Calculated properties

formula  space group  system  functional  remark  result
BaRhPt2Ga4  R-3m  (10-10) surface, 3.7 Å film  GGA-PBEsol  doubtful  DOS near EF (about ±0.2 eV) 0.632 states/eV per atom
orthorhombic Nb2AsP(010) slab  Imm2  10.2 Å film  r²SCAN  -  DOS near EF (about ±0.2 eV) 0.549 states/eV per atom
Rb2LiTiCl6  P-3m1  (10-10) surface, 12.1 Å film  r²SCAN  -  maximum local spin moment 0.855 μ_B
L21 TiCu2Al  -  vanadium replacing titanium, 1 in 8  GGA-PBEsol  -  energy of substitution 1.2 eV
MgNiP  P63/mmc  Se substituting for P, 1 in 8  TPSS  -  DOS near EF (about ±0.4 eV) 0.449 states/eV per atom
hexagonal ScTi3In3  P6_3/m  -  MACE-MPA-0 (machine-learned potential)  -  cell volume per atom 20 Å^3/atom
MnNi3  P63/mmc  (0001) surface, 6.1 Å film  AM05  doubtful  DOS near EF (about ±0.2 eV) 1.422 states/eV per atom; spin polarisation near the Fermi level -38.27 %
V2PdNi  Cmmm  -  GGA-PBEsol  -  cell volume per atom 13 Å^3/atom